Simulation summary

r2SCAN+rVV10 gives a free-standing (111) slab of polar orthorhombic (Pca21) Hf0.5Zr0.5O2 with 5 cation layers (polar axis c, Hf and Zr in alternate planes, at +3% biaxial strain, bare) (remark: not checked against measurements) an in-plane stress along the 7.36 Å cell edge in the bulk crystal at the same strain (tensile positive) of 8.70 GPa, a bulk stress σ_yy at the same strain (y in-plane and perpendicular to the 7.36 Å cell edge, tension positive) of 8.51 GPa and a magnitude of the in-plane shear stress along the 7.36 Å cell edge in the bulk crystal at the same strain of 1.16 GPa. r2SCAN gives an O atom (bonded to 4 In; 3.44 Å from the defect) at an O vacancy holding one H (charge -1; as H on metal; the missing O was bonded to 1 In and 2 Ga; nearest metals Zn at 1.7 Å, In at 1.8 Å, In at 2.3 Å, In at 2.4 Å and Ga at 3.5 Å) in amorphous In-Ga-Zn oxide (In:Ga:Zn = 4:1:1) (remark: not checked against measurements; a learned potential made the glass; metals trap two of the electrons, and in HSE06 such forms are almost never as stable as charge +1; without the cell's charged background, about 0.2 eV higher per unit of positive charge; with the core hole its sign may differ) an initial-state ΔBE(O 1s) vs. the O mean in the defect-free film of 0.04 eV and a ΔE_B(O 1s, initial state) with respect to the same site in the defect-free cell of -0.13 eV. r2SCAN+rVV10 predicts that brookite TiO2 with 1 Al for Ti and 1 Ta for Ti in 16 formula units (lowest arrangement found, stress-free, space group P1) (remark: not checked against measurements; the brookite cell's phonons weren't tested) has an average length of the bonds to titanium of 1.943 Å, an ECN of Ti of 5.8, an average length of the bonds to tantalum of 1.971 Å, an ECN of Ta of 5.9, an average length of the bonds to aluminum of 1.911 Å and an ECN of Al of 6. HSE06 predicts that missing O atom near the interface of amorphous SiO2 with amorphous InGaZnO4, atomistic model 2 (1.7 Å into the amorphous SiO2 from interface 1, at a site bonded to 2 Si) (remark: one site in one model; a metastable level; a nearby site is lower; a lower state of another sort isn't counted; includes a wider rearrangement of the stack; not converged with the cell's size; this method missed its lab check; includes rebonding) has a vertical charge transition level above the VBM of amorphous InGaZnO4 (charge +1 → +2) of 0.52 eV, a reorganization energy in the final charge state, q = +1 → +2 of 2.09 eV and a ΔQ (+2/+1) of 4.8 amu^½ Å. ωB97M-V/SMD//B3LYP-D4 predicts that the transition state in the aqueous cleavage of the In-N bond of InCl2(H2O)-NH2 (a cluster model of InN) by water (3 further explicit waters, in pure water, hydrolysis; at this point: In-N breaks) has a WBI of the In–N bond to the leaving group of 0.10, a central In atomic charge (IAO) of 1.33 e and an IAO charge q(N) of the leaving atom of -0.84 e. HSE06 ΔSCF on r2SCAN geometries predicts that a Ga atom (neighbours O at 1.89, 1.92, 1.92, 1.98 and 1.99 Å; nearest metal Ga at 3.03 Å) in a-In–Ga–Zn–O with cation ratio In:Ga:Zn = 5:1:6 (defect-free, quenched sample 3) (remark: not checked against measurements; a learned potential made the glass) has a Ga 2p core-level binding energy shift relative to the Ga average in the defect-free film of 0.05 eV. HSE06 ΔSCF on r2SCAN+rVV10 geometries gives a surface O atom (bonded to Ga and In, and to C of the adsorbate; 2.6 Å below the adsorbate-free surface's top heavy atom) beside intact adsorbed CO on a-InGaZnO4 with OH coverage of 6.9 nm⁻² (coverage 0.86 per nm²) (remark: its lab check passed, but had no case like this; one small patch, and a learned potential made the glass; the surface is metastable, as it has a lower form; at best metastable, as a reacted form is lower; a bond of the surface opens) an O 1s core-electron binding energy (CEBE) from the adsorbate-free substrate's vacuum level on a scale anchored to one measured line of 536.64 eV and an O 1s binding energy shift relative to the substrate peak of 2.10 eV. PBEsol on rescaled r2SCAN geometries predicts that a free-standing (110) slab, 1.05 nm thick, of cubic AlRu in Pm-3m (5 atomic layers, with 7.9 N atoms/nm² adsorbed in an ordered layer on the top face) (remark: functionals differ widely on its moments) has a DOS at E_F per conductor atom of 0.890 states/(eV atom). r2SCAN gives substitutional Ag solute on the Os site at the (0001) deformation fault (I2) in hexagonal Os in P6_3/mmc a Bader charge of Ag at the site nearest the fault plane of 0.00 e, a nearest-neighbour distance of Ag at the site closest to the fault plane of 2.759 Å, a net atomic charge of Ag from Bader analysis, far from the fault of 0.00 e, a d_NN(Ag) far from the fault of 2.728 Å and a V_rel (far from the fault) of 2.3 Å3. r2SCAN+rVV10 predicts that SiI4 adsorbed on hydroxylated anatase TiO2(001), with 4.7 terminal OH per nm² (coverage 0.78 per nm², intact) (remark: the real surface's reconstruction is left out) has a surface distortion energy of 0.02 eV, a deformation energy of the adsorbate of 0.01 eV, an adsorbate-surface interaction energy relative to the deformed fragments of -0.71 eV, a nonlocal dispersion contribution to the adsorption energy of -0.44 eV, a change in zero-point energy upon adsorption of 0.01 eV and a highest-frequency harmonic mode of the adsorbate of 410 cm⁻¹. Experimentally, V4O7 (P-1) has a formation enthalpy of -2663.6 kJ/mol (298 K). rev-vdW-DF2 predicts that triclinic V4O7 in P-1 (remark: not checked against measurements; open d shells are described poorly without a U) has an E_f of -2.50 eV atom⁻¹. LDA gives monoclinic P21/c HfO2 doped with 6.25% Ce on the cation sites (clamped to the polar phase's (001) plane at 0% biaxial strain, in its own lowest orientation, one quasi-random Hf30Ce2O64 cell) (remark: not checked against measurements) a mean static relative permittivity at constant strain of 18.3, a static κ normal to the film at fixed strain, long axis out-of-plane, 2-fold axis in-plane of 15.4, a mean optical dielectric constant of 5.17, a lowest principal static dielectric constant at constant strain of 15.1, an intermediate principal low-frequency dielectric constant at constant strain, ionic plus electronic of 19.3 and a maximum principal static dielectric constant, strain-clamped of 20.5. B2GP-PLYP-D3(BJ)//ωB97X-D3(BJ) predicts that the removal of one fluorine atom from an isolated CF2Cl2 molecule to leave CFCl2 (remark: not checked against measurements) has a BDE(0 K) of 4.78 eV. HSE06 predicts that ScRh3B in Pm-3m (r2SCAN structure) has a ρλ at constant λ of 14.0 ×10⁻¹⁶ Ω m². ωB97M-V//ωB97X-D3(BJ) predicts that the gas-phase dissociation TiCl3⁺ → TiCl2 + Cl⁺ (remark: not checked against measurements) has an E_diss at 0 K of 8.20 eV. r2SCAN+rVV10 predicts that the reaction HfCp2Cl2 → Hf(C5H5)Cl2* + C5H5* (HfCp2Cl2 = dichlorobis(cyclopentadienyl)hafnium) on Ru(0001) (clean surface) (1.01 nm² cell) (remark: not checked against measurements) has a reaction energy before product desorption, relative to the separated reactants of -4.05 eV. HSE06 predicts that the Σ7 (321)[-111] symmetric tilt grain boundary in diamond-cubic Ge (remark: not checked against measurements) has a γ_GB of 0.613 J/m2. HSE06 predicts that a W-for-Li substitution in rhombohedral NbLiO3 in R3c has a d_NN(W–O) at q = +2 of 1.96 Å, a tungsten displacement from the lattice site in the +2 charge state of 0.34 Å, a d_NN(W–O) at q = +1 of 1.97 Å, a tungsten displacement from the lattice site in the +1 charge state of 0.39 Å, a d_NN(W–O) at q = 0 of 2.07 Å and a tungsten displacement from the lattice site in the 0 charge state of 0.40 Å. HSE06 ΔSCF on r2SCAN geometries predicts that an O atom (of a hydroxyl; neighbours Zn at 1.96 Å (which has 4 O), In at 2.20 Å (6 O), In at 2.63 Å (6 O); H at 0.997 Å; 1.0 Å from the defect) at interstitial H (charge +1; as a hydroxyl; nearest metals Zn at 2.4 Å, In at 2.5 Å, In at 2.8 Å, In at 3.0 Å and In at 3.1 Å) in a-In–Ga–Zn–O with cation ratio In:Ga:Zn = 5:1:3 (remark: a learned potential made the glass; without the cell's charged background, about 0.2 eV higher per unit of positive charge) has an O 1s core-level binding energy shift relative to the O average in the defect-free film of 0.94 eV. r2SCAN gives polar orthorhombic (Pca21) ZrO2 with Sb on 6.25% of the cation sites and compensating vacancies on 1.56% of the O sites (stress-free, one quasi-random Zr30Sb2O63 cell) (remark: not checked against measurements) a calculated band gap E_g (counting any defect levels) of 2.59 eV. PBE0-D3(BJ)/SMD//B3LYP-D4 with no outer waters predicts that the aqueous conversion of [Pb(HO2)(H2O2)(OH)] (distorted trigonal pyramidal, singlet, ligand bound by 1 O and 1 OH, protonated at O ×2 and coordinated O) to [Pb(HO2)2(H2O)2] (seesaw, singlet, ligand bound by 2 O, protonated at O ×2) (balanced by liquid water; ligand, in any protonation state: peroxide) (remark: not checked against measurements) has a ΔG° at 25 °C of 11.3 kJ/mol. ωB97X-D3(BJ) predicts that the gas-phase reaction WF6 + Si(OSiH3)3 → WF5 + SiF(OSiH3)3 (second reactant: a molecular model of an E′ centre, which is a threefold Si with an unpaired electron; surface modeled: silica) has an activation entropy at 298 K and 1 bar relative to the separated reactants on the doublet surface of -146.8 J/(mol K) and a ZPE contribution to ΔH‡ relative to the separated reactants on the doublet surface of -1.2 kJ/mol. RPBE//rev-vdW-DF2 gives rhombohedral Sc7Cl12 in R-3 (remark: has imaginary modes; open d shells are described poorly without a U; only collinear orders in a small cell were searched) a net magnetic moment per f.u. of 4.96 Bohr magnetons and a maximum atomic magnetic moment μ_max of 0.75 Bohr magnetons. LAK on r2SCAN geometries gives InGaZnO4:Ge (R3m, 25% substitution on the In site, [Ge] = 3.1×10²¹ cm⁻³) (crystal with Ga and Zn in separate layers, periodic array of neutral dopants, at the undoped r2SCAN lattice, no spin-orbit coupling) (remark: not checked against measurements) a Fermi velocity relative to that of the undoped band, corrected for supercell zone folding of 0.99, a spectral weight of the unfolded band at the Fermi surface of 90 %, a Ge character of the band at the Fermi surface of 7.9 % and a percentage contribution of the replaced atom to the undoped band at the Fermi level of 5.9 %.